Calculations on a (110) slab of cubic KNa2P (Fm-3m, No. 225) (thickness t = 10.1 Å) with HSE12s yield a CBM depth below vacuum of 2.11 eV.
Calculations on a (110) slab of tetragonal AuPd3Zn4 (P4/mmm, No. 123) (thickness t = 8.2 Å) with PET-OMat-S (machine-learned potential) yield a surface energy γ of 1.08 J/m2.
With r2SCAN, we obtain for ScNiAl (P-62m) an a-axis length of 6.815 Å, a length of lattice vector c of 3.519 Å, a theoretical density of 4.599 g/cm3, a mean nearest-neighbour distance of 2.566 Å and a shortest interatomic distance of 2.437 Å.
With r2SCAN, we obtain for Mg4La4N4S3O (Cm) a theoretical density of 4.453 g/cm3, a mean nearest-neighbour distance of 2.201 Å, an a-axis length of 12.40 Å, a b of 7.560 Å, a length of lattice vector c of 8.870 Å and a conventional unit cell angle β of 132.6 deg.
Calculations on a neutral S vacancy in tavorite-type HFeSO5 (C2/c) (32-atom cell) with rMS-RPBEl (remark: not the ground state) yield a total spin moment m_s of the cell of 18 μ_B and a max. atomic spin moment m_s of 4.061 μ_B.
Calculations on CaLaZnIn (F-43m) with PET-OMAD-S (machine-learned potential) (remark: without LO-TO splitting) yield an ω_max(Γ) of 164 1/cm.
With WC, we obtain for a neutral H interstitial in LiCl (P63/mmc) (48-atom cell) a total spin moment m_s of the cell of 1 μ_B and a max. atomic spin moment m_s of 0.215 μ_B.
Calculations on monoclinic AuBaScTe3 (P21/m, No. 11) with PET-MAD-S 1.6 (machine-learned potential) yield a bulk modulus of 36 GPa.
With HSE06, we obtain for magnesium replacing zinc (next to 4 Au, 4 Ir and 6 Zn) in tetragonal AuIr2Zn3 (P4/mmm, No. 123) (1 in every 12 substituted) a density of states within about 0.4 eV of the Fermi energy of 0.209 states/eV per atom.
Calculations on tetragonal Hf2Zn (I4/mmm, No. 139) with PBEsol yield a ΔE_f of -0.17 eV per atom.
With MS-B86bl, we obtain for a neutral bismuth antisite on the selenium site (next to 6 Sb) in trigonal BiSb5Se3Te6 (P3m1, No. 156) (supercell size: 45 atoms, reference: pure elements) (remark: doubtful: it includes the strain energy of another functional's geometry) an energy of formation of 1.44 eV.
Calculations on the (001) surface of AgBS2 (P21) (14.2 Å film) with mTASK yield an ionization energy of 5.38 eV.
With r2SCAN, we obtain for germanium replacing indium in tetragonal As4In2MgSn (I-42m, No. 121) (1 in every 10 substituted) a substitution energy E_sub of 1.51 eV.
Calculations on cadmium replacing lead (3-fold site) in minium (red lead) (1 in every 12 substituted) with PBEsol yield a theoretical max. energy gap near E_F of 1.409 eV and a theoretical energy gap between occupied and unoccupied states of 1.409 eV. Experimentally, undoped Pb3O4 (red lead, P42/mbc) has a band gap of 2.14 eV.
Calculations on a neutral O vacancy (3-fold site) in K3CaHP2O8 (C2/m) (30-atom cell, from the pure elements) with r2SCAN+D4 yield an energy of formation of 5.13 eV.
Calculations on nickel replacing copper in tetragonal AgCu2Pt (I4/mmm, No. 139) (1 in every 16 substituted) with PET-OMat-S (machine-learned potential) yield a substitution energy E_sub of 0.36 eV.
Calculations on a (100) slab of orthorhombic Cd3Se2Te3Zn2 (Imm2, No. 44) (thickness t = 8.7 Å) with HSE12s yield an ionization energy of 5.81 eV.
Calculations on a (010) slab of monoclinic BrCaI2Rb (P21/m, No. 11) (thickness t = 9.2 Å) with HSE06 yield an ionization energy of 6.50 eV.
Calculations on tetragonal Be4Li3NaSb4 (I4mm, No. 107) with PET-OMAD-S (machine-learned potential) yield a V/N of 18.5 Å3/atom.
With HSE06, we obtain for a (110) slab of orthorhombic Co2Fe4Mn3Ni (Pmmm, No. 47) (thickness t = 8.0 Å) a net magnetization of 2.73 μB/atom.
With PBEsol, we obtain for molybdenum replacing ruthenium (site 5 of 5) in trigonal Ir2Ni3Ru5 (P3m1, No. 156) (with 6.67% molybdenum) an a-axis length of 2.678 Å, a length of lattice vector c of 20.68 Å, a doped-site bond distance d_avg, averaged over the 12 nearest neighbours of 2.662 Å and a relative change in volume per atom of 0.514 %.
With r2SCAN+D4, we obtain for a neutral gallium-site vacancy in tetragonal Ga2S2Se (I41md, No. 109) (supercell size: 40 atoms, reference: pure elements) (remark: doubtful: it includes the strain energy of another functional's geometry) an energy of formation of 3.85 eV.
With PBEsol, we obtain for F substituting for O in Sc3GaO (Pm-3m) (1 in 7) a substitution energy E_sub of 2.55 eV.
With PBEsol, we obtain for a (001) slab of monoclinic O4SbSc (P21/c, No. 14) (thickness t = 13.2 Å) a theoretical energy gap of 2.04 eV.